Relaxed structures from a DFT study of HfCpCl2 adsorbed on Hf/N-terminated HfN(100)

They can include metastable forms and reference structures, such as a clean host or a free molecule. Learned potentials proposed many of the starting structures, and made any amorphous part.

A slab (C5Cl2H5Hf41N40), relaxed in rev-vdW-DF2 with the first 40 atoms held:
93
Lattice="10.1277 0 0 0 10.1277 0 0 0 25" pbc="T T F"
N 0.01 0 6
Hf 5.074 0 6
N 3.048 1.013 6
Hf 8.112 1.013 6
Hf 1.023 2.026 6
N 6.087 2.026 6
Hf 4.061 3.038 6
N 9.125 3.038 6
N 2.035 4.051 6
Hf 7.099 4.051 6
Hf 0.01 5.064 6
N 5.074 5.064 6
Hf 3.048 6.077 6
N 8.112 6.077 6
N 1.023 7.089 6
Hf 6.087 7.089 6
N 4.061 8.102 6
Hf 9.125 8.102 6
Hf 2.035 9.115 6
N 7.099 9.115 6
Hf 0.01 0 8.265
N 5.074 0 8.265
Hf 3.048 1.013 8.265
N 8.112 1.013 8.265
N 1.023 2.026 8.265
Hf 6.087 2.026 8.265
N 4.061 3.038 8.265
Hf 9.125 3.038 8.265
Hf 2.035 4.051 8.265
N 7.099 4.051 8.265
N 0.01 5.064 8.265
Hf 5.074 5.064 8.265
N 3.048 6.077 8.265
Hf 8.112 6.077 8.265
Hf 1.023 7.089 8.265
N 6.087 7.089 8.265
Hf 4.061 8.102 8.265
N 9.125 8.102 8.265
N 2.035 9.115 8.265
Hf 7.099 9.115 8.265
Hf 8.133 1.01 10.519
Hf 4.043 3.029 10.518
Hf 7.113 4.041 10.512
Hf 0.014 5.034 10.518
Hf 3.044 6.058 10.507
Hf 6.092 7.086 10.529
Hf 9.128 8.1 10.521
Hf 2.033 9.129 10.519
Hf 5.068 10.124 10.516
N 0.015 0.004 10.588
N 3.042 1.016 10.585
Hf 1.022 2.029 10.63
N 6.088 2.022 10.565
N 9.12 3.03 10.57
N 2.037 4.051 10.57
N 5.078 5.054 10.555
N 8.12 6.069 10.557
N 1.026 7.078 10.56
N 4.056 8.093 10.553
N 7.102 9.118 10.559
Hf 6.093 2.016 12.7
Hf 5.08 5.063 12.694
Hf 8.108 6.074 12.702
Hf 1.029 7.07 12.694
Hf 4.076 8.082 12.693
Hf 7.092 9.095 12.707
Hf 3.082 0.976 12.793
N 8.087 0.989 12.787
N 1.019 2.031 12.83
N 4.097 3.034 12.788
Hf 9.106 3.035 12.831
N 7.081 4.049 12.787
Hf 2.055 4.055 12.832
N 0.009 5.068 12.803
N 3.062 6.083 12.785
N 2.05 9.065 12.794
Hf 0.003 10.078 12.796
N 6.09 7.073 12.859
N 9.129 8.083 12.859
N 5.083 10.114 12.858
Hf 1.069 1.867 15.082
Cl 8.957 3.003 15.396
Cl 2.192 4.114 15.4
H 0.657 8.826 15.384
H 3.244 9.668 15.414
C 2.41 0.02 15.925
C 1.038 9.706 15.903
C 0.329 0.344 16.877
C 2.513 1.048 16.909
H 9.393 0.265 17.09
H 3.416 1.604 17.152
C 1.235 1.244 17.494
H 0.985 1.983 18.251

A slab (C5Cl2H5Hf41N40), relaxed in rev-vdW-DF2 with the first 40 atoms held:
93
Lattice="10.1277 0 0 0 10.1277 0 0 0 25" pbc="T T F"
N 0.01 0 6
Hf 5.074 0 6
N 3.048 1.013 6
Hf 8.112 1.013 6
Hf 1.023 2.026 6
N 6.087 2.026 6
Hf 4.061 3.038 6
N 9.125 3.038 6
N 2.035 4.051 6
Hf 7.099 4.051 6
Hf 0.01 5.064 6
N 5.074 5.064 6
Hf 3.048 6.077 6
N 8.112 6.077 6
N 1.023 7.089 6
Hf 6.087 7.089 6
N 4.061 8.102 6
Hf 9.125 8.102 6
Hf 2.035 9.115 6
N 7.099 9.115 6
Hf 0.01 0 8.265
N 5.074 0 8.265
Hf 3.048 1.013 8.265
N 8.112 1.013 8.265
N 1.023 2.026 8.265
Hf 6.087 2.026 8.265
N 4.061 3.038 8.265
Hf 9.125 3.038 8.265
Hf 2.035 4.051 8.265
N 7.099 4.051 8.265
N 0.01 5.064 8.265
Hf 5.074 5.064 8.265
N 3.048 6.077 8.265
Hf 8.112 6.077 8.265
Hf 1.023 7.089 8.265
N 6.087 7.089 8.265
Hf 4.061 8.102 8.265
N 9.125 8.102 8.265
N 2.035 9.115 8.265
Hf 7.099 9.115 8.265
Hf 5.071 0.001 10.521
Hf 8.107 1.015 10.529
Hf 1.028 2.043 10.507
Hf 4.057 3.068 10.518
Hf 7.086 4.061 10.511
Hf 0.028 5.073 10.518
Hf 6.066 7.092 10.519
Hf 9.131 8.106 10.516
Hf 2.039 9.101 10.519
N 0.015 0.009 10.553
N 3.046 1.024 10.56
N 6.079 2.033 10.557
N 9.121 3.048 10.555
N 2.034 4.05 10.57
N 5.079 5.072 10.569
Hf 3.049 6.073 10.63
N 8.112 6.08 10.565
N 1.03 7.086 10.585
N 4.056 8.099 10.587
N 7.097 9.111 10.558
Hf 10.123 0.02 12.694
Hf 3.042 1.032 12.694
Hf 6.092 2.028 12.701
Hf 9.12 3.039 12.694
Hf 8.107 6.086 12.7
Hf 7.108 9.134 12.707
N 1.01 2.018 12.786
N 4.063 3.034 12.803
Hf 2.016 4.048 12.833
N 7.119 4.053 12.786
Hf 5.094 5.066 12.829
N 10.102 5.068 12.787
N 3.051 6.07 12.83
Hf 0.989 7.125 12.792
N 6.113 7.112 12.788
Hf 4.068 8.151 12.797
N 2.022 9.165 12.795
N 5.071 0.019 12.858
N 8.109 1.028 12.86
N 9.117 8.116 12.858
Hf 3.008 6.234 15.082
Cl 1.869 3.997 15.404
Cl 5.241 5.08 15.392
H 0.899 8.613 15.421
H 3.504 9.395 15.368
C 1.724 8.118 15.93
C 3.108 8.523 15.888
C 1.605 7.098 16.92
C 3.807 7.744 16.86
H 4.874 7.795 17.061
H 0.691 6.567 17.176
C 2.884 6.872 17.492
H 3.123 6.129 18.25

A slab (C5Cl2H5Hf41N40), relaxed in rev-vdW-DF2 with the first 40 atoms held:
93
Lattice="10.1277 0 0 0 10.1277 0 0 0 25" pbc="T T F"
N 0.01 0 6
Hf 5.074 0 6
N 3.048 1.013 6
Hf 8.112 1.013 6
Hf 1.023 2.026 6
N 6.087 2.026 6
Hf 4.061 3.038 6
N 9.125 3.038 6
N 2.035 4.051 6
Hf 7.099 4.051 6
Hf 0.01 5.064 6
N 5.074 5.064 6
Hf 3.048 6.077 6
N 8.112 6.077 6
N 1.023 7.089 6
Hf 6.087 7.089 6
N 4.061 8.102 6
Hf 9.125 8.102 6
Hf 2.035 9.115 6
N 7.099 9.115 6
Hf 0.01 0 8.265
N 5.074 0 8.265
Hf 3.048 1.013 8.265
N 8.112 1.013 8.265
N 1.023 2.026 8.265
Hf 6.087 2.026 8.265
N 4.061 3.038 8.265
Hf 9.125 3.038 8.265
Hf 2.035 4.051 8.265
N 7.099 4.051 8.265
N 0.01 5.064 8.265
Hf 5.074 5.064 8.265
N 3.048 6.077 8.265
Hf 8.112 6.077 8.265
Hf 1.023 7.089 8.265
N 6.087 7.089 8.265
Hf 4.061 8.102 8.265
N 9.125 8.102 8.265
N 2.035 9.115 8.265
Hf 7.099 9.115 8.265
Hf 8.11 1.007 10.529
Hf 1.02 2.031 10.517
Hf 4.052 3.055 10.518
Hf 7.082 4.055 10.506
Hf 0.024 5.066 10.519
Hf 6.057 7.085 10.518
Hf 9.123 8.099 10.521
Hf 2.034 9.093 10.519
Hf 5.065 10.113 10.512
N 3.045 1.011 10.565
N 6.078 2.021 10.555
N 9.116 3.042 10.553
N 2.04 4.057 10.585
N 5.075 5.062 10.569
Hf 3.052 6.077 10.63
N 8.102 6.073 10.56
N 1.026 7.084 10.588
N 4.053 8.107 10.572
N 7.091 9.107 10.556
N 0.014 10.125 10.56
Hf 10.118 0.006 12.708
Hf 3.04 1.006 12.7
Hf 6.087 2.019 12.694
Hf 9.105 3.023 12.693
Hf 8.093 6.07 12.694
Hf 7.098 9.119 12.702
N 5.072 0.017 12.789
N 4.057 3 12.789
Hf 2 4.017 12.793
N 7.108 4.037 12.783
Hf 5.08 5.043 12.829
N 10.088 5.048 12.794
N 3.054 6.08 12.83
Hf 0.974 7.096 12.795
N 6.091 7.091 12.803
Hf 4.058 8.119 12.834
N 2.013 9.138 12.786
N 8.097 1.008 12.86
N 1.01 2.015 12.856
N 9.107 8.098 12.86
Hf 2.898 6.012 15.081
H 0.644 3.745 15.365
Cl 5.16 4.918 15.393
H 9.856 6.307 15.418
Cl 4.003 8.266 15.404
C 1.108 4.581 15.89
C 0.618 5.937 15.924
C 2.147 4.479 16.864
C 1.369 6.637 16.914
H 2.736 3.588 17.069
H 1.256 7.689 17.166
C 2.305 5.741 17.491
H 3.044 5.989 18.25
